At the phonons at Γ and the response to a field (r²SCAN+rVV10) level, Ag2MgGeTe4 in Pc shows an AMSET input static dielectric constant ε_0 of 10.7 and an effective polar-mode energy E_po of 22 meV.

At the phonons at Γ and the response to a field (r²SCAN+rVV10) level, Bi4Ba3 in P2_13 (temperature: 300, bands: hse06, carriers: holes, doping: 19) shows an AMSET input static dielectric constant ε_0 of 21.8 and an effective polar-mode energy E_po of 11 meV.

At the phonons at Γ and the response to a field (r²SCAN+rVV10) level, CdTe2 in Pa-3 (temperature: 600, carriers: holes, doping: 19) shows an AMSET input static dielectric constant ε_0 of 21.0 and an effective polar-mode energy E_po of 14 meV.

According to phonons at Γ and the response to a field (r²SCAN), PbZnP8 in P4/nmm (temperature: 600, bands: hse06, carriers: holes, doping: 19) has an AMSET input static dielectric constant ε_0 of 20.8 and an effective polar-mode energy E_po of 14 meV.

At the phonons at Γ and the response to a field (r²SCAN+rVV10) level, ordered GeTe0.75S0.25 in R-3m (temperature: 600, bands: hse06, carriers: holes, doping: 19) shows an AMSET input static dielectric constant ε_0 of 29.0 and an effective polar-mode energy E_po of 22 meV.

At the phonons at Γ and the response to a field (r²SCAN) level, monoclinic Cu2GeS3 in Cc shows an AMSET input static dielectric constant ε_0 of 13.9 and an effective polar-mode energy E_po of 37 meV.

According to phonons at Γ and the response to a field (r²SCAN+rVV10), ScSiSe3 in R-3 (temperature: 300, bands: hse06, carriers: electrons, doping: 19) has an AMSET input static dielectric constant ε_0 of 11.6 and an effective polar-mode energy E_po of 35 meV.

At the phonons at Γ and the response to a field (r²SCAN) level, Ta2Au3Cu3Se8 in R3m shows an AMSET input static dielectric constant ε_0 of 6.0 and an effective polar-mode energy E_po of 14 meV.

According to phonons at Γ and the response to a field (r²SCAN), In4S3 in Pnma (temperature: 900, bands: hse06, carriers: holes, doping: 19) has an AMSET input static dielectric constant ε_0 of 32.6 and an effective polar-mode energy E_po of 14 meV.

At the phonons at Γ and the response to a field (r²SCAN+rVV10) level, AuCdCuSiTe4 in Pc shows an AMSET input static dielectric constant ε_0 of 13.6.

At the phonons at Γ and the response to a field (r²SCAN) level, Sn4PbZnNa2 in Cc shows an AMSET input static dielectric constant ε_0 of 30.6 and an effective polar-mode energy E_po of 12 meV.

At the phonons at Γ and the response to a field (r²SCAN) level, GeSiO4 in P2/c (temperature: 300, bands: hse06, carriers: electrons, doping: 19) shows an AMSET input static dielectric constant ε_0 of 11.9 and an effective polar-mode energy E_po of 94 meV.

At the phonons at Γ and the response to a field (r²SCAN+rVV10) level, NiGeS in P213 (temperature: 600, bands: hse06, carriers: holes, doping: 19) shows an AMSET input static dielectric constant ε_0 of 38.6 and an effective polar-mode energy E_po of 32 meV.

According to phonons at Γ and the response to a field (r²SCAN+rVV10), MgAg2SiTe4 in I-4 (temperature: 600, bands: hse06, carriers: electrons, doping: 19) has an AMSET input static dielectric constant ε_0 of 9.7 and an effective polar-mode energy E_po of 24 meV.

At the phonons at Γ and the response to a field (r²SCAN) level, ZnInON in Pca21 shows an AMSET input static dielectric constant ε_0 of 12.3 and an effective polar-mode energy E_po of 66 meV.

According to phonons at Γ and the response to a field (r²SCAN+rVV10), SbSiTe3 in R-3 (temperature: 600, bands: hse06, carriers: electrons, doping: 19) has an AMSET input static dielectric constant ε_0 of 33.4 and an effective polar-mode energy E_po of 17 meV.

At the phonons at Γ and the response to a field (r²SCAN+rVV10) level, ordered W0.75Mo0.25Te2 in P6_3/mmc (temperature: 900, bands: hse06, carriers: electrons, doping: 19) shows an AMSET input static dielectric constant ε_0 of 15.5 and an effective polar-mode energy E_po of 28 meV.

At the phonons at Γ and the response to a field (r²SCAN) level, Se16S2 in P-1 shows an AMSET input static dielectric constant ε_0 of 7.9 and an effective polar-mode energy E_po of 17 meV.

At the phonons at Γ and the response to a field (r²SCAN+rVV10) level, ordered Mg0.75Zn0.25Sb in P2_1 (temperature: 300, bands: hse06, carriers: electrons, doping: 19) shows an AMSET input static dielectric constant ε_0 of 20.7 and an effective polar-mode energy E_po of 19 meV.

According to phonons at Γ and the response to a field (r²SCAN), Ag5YBa2S6 in C2/m has an AMSET input static dielectric constant ε_0 of 14.4 and an effective polar-mode energy E_po of 28 meV.

According to phonons at Γ and the response to a field (r²SCAN), ZnBa2N2 in I4/mmm (temperature: 600, bands: hse06, carriers: electrons, doping: 19) has an AMSET input static dielectric constant ε_0 of 28.6 and an effective polar-mode energy E_po of 36 meV.

According to phonons at Γ and the response to a field (r²SCAN+rVV10), Cd2BiSbI4 in R3m (temperature: 600, bands: hse06, carriers: electrons, doping: 19) has an AMSET input static dielectric constant ε_0 of 11.2 and an effective polar-mode energy E_po of 14 meV.

At the phonons at Γ and the response to a field (r²SCAN+rVV10) level, Cu9Sc5Se12 in Cm (temperature: 300, bands: hse06, carriers: electrons, doping: 19) shows an AMSET input static dielectric constant ε_0 of 20.9 and an effective polar-mode energy E_po of 30 meV.

According to phonons at Γ and the response to a field (r²SCAN), InNaSb3As in Pnma (temperature: 300, bands: hse06, carriers: electrons, doping: 19) has an AMSET input static dielectric constant ε_0 of 17.8 and an effective polar-mode energy E_po of 13 meV.